Simulation summary

r²SCAN run on (100) tetragonal AuInSe2 surface (P4_2/m, No. 84) finished: ionization potential (IP) = 6.30 eV
r²SCAN run on (001) monoclinic Sr4Ru2TeO12 surface (C2/m, No. 12) finished: ionization potential (IP) = 4.01 eV
r²SCAN run on (100) orthorhombic LiAgF4 surface (Pbcm, No. 57) finished: ionization potential (IP) = 9.29 eV
r²SCAN run on Ba2Ge (Fm-3m), (111) surface finished: ionization potential (IP) = 1.96 eV
r²SCAN+rVV10 run on (001) tetragonal Cs2FeVSe4 surface (P4_222, No. 93) finished: ionization potential (IP) = 1.91 eV
r²SCAN run on BaSe3 (P-421m), (101) surface finished: ionization potential (IP) = 4.75 eV
r²SCAN run on rock-salt YN (Fm-3m), (100) surface finished: ionization potential (IP) = 3.33 eV
r²SCAN+rVV10 run on (110) tetragonal C5H4 surface (I-42m, No. 121) finished: ionization potential (IP) = 4.35 eV
r²SCAN+rVV10 run on (001) triclinic Bi2Sb2TeSe5 surface (P-1, No. 2) finished: ionization potential (IP) = 5.71 eV
r²SCAN run on (001) tetragonal NaCdAs surface (P4/nmm, No. 129) finished: ionization potential (IP) = 2.84 eV
r²SCAN+rVV10 run on monoclinic BiMo2O7(O3) (P2_1/m, No. 11), (10-1) surface finished: ionization potential (IP) = 6.91 eV
r²SCAN+rVV10 run on SbAs (Pnma), (100) surface finished: ionization potential (IP) = 4.35 eV
r²SCAN+rVV10 run on (121) tetragonal AsF5 surface (I4/m, No. 87) finished: ionization potential (IP) = 10.28 eV
r²SCAN run on (11-28) hexagonal NaAgF2 surface (P6_3/mmc, No. 194) finished: ionization potential (IP) = 5.75 eV
r²SCAN+rVV10 run on (11-20) hexagonal TlHg3O2F3 surface (P6_3mc, No. 186) finished: ionization potential (IP) = 6.06 eV
r²SCAN run on (11-20) wurtzite BeS surface finished: ionization potential (IP) = 6.77 eV
r²SCAN+U run on La2CuAlO6 (P21/c), (112) surface finished: ionization potential (IP) = 6.24 eV
r²SCAN run on (110) cubic CdPo surface (F-43m, No. 216) finished: ionization potential (IP) = 5.05 eV
r²SCAN run on (111) orthorhombic TiTaN3 surface (Ibca, No. 73) finished: ionization potential (IP) = 5.93 eV
r²SCAN run on (100) tetragonal PtSO4 surface (P4_2/m, No. 84) finished: ionization potential (IP) = 6.87 eV
r²SCAN+rVV10 run on CrSeBr (Pmmn), (001) surface finished: ionization potential (IP) = 6.27 eV
r²SCAN run on ZnGaAsPo (R3m), (11-20) surface finished: ionization potential (IP) = 4.84 eV
r²SCAN+rVV10 run on (0001) rhombohedral Sb2SiTe4 surface (R-3m, No. 166) finished: ionization potential (IP) = 4.82 eV
r²SCAN run on (0001) trigonal MgRu2O6 surface (P-31m, No. 162) finished: ionization potential (IP) = 7.58 eV
r²SCAN+rVV10 run on (0001) rhombohedral GeSb2S4 surface (R-3m, No. 166) finished: ionization potential (IP) = 5.74 eV
r²SCAN run on (130) orthorhombic Sr3C4Te surface (Immm, No. 71) finished: ionization potential (IP) = 4.42 eV
r²SCAN run on (0001) rhombohedral Ba4TiIr2O12 surface (R-3m, No. 166) finished: ionization potential (IP) = 4.93 eV
r²SCAN run on (010) orthorhombic Ag2SiO3 surface (Aem2, No. 39) finished: ionization potential (IP) = 6.05 eV
r²SCAN+rVV10 run on (112) monoclinic Lu3RhO6 surface (P2_1/c, No. 14) finished: ionization potential (IP) = 4.80 eV
r²SCAN run on monoclinic Mn2O(PO4) (C2/c, No. 15), (001) surface finished: ionization potential (IP) = 5.34 eV
r²SCAN+rVV10 run on (201) orthorhombic Li6SbN surface (Cmme, No. 67) finished: ionization potential (IP) = 3.34 eV
r²SCAN run on Sr9La6Al6Tc4O35 (Immm), (101) surface finished: ionization potential (IP) = 4.82 eV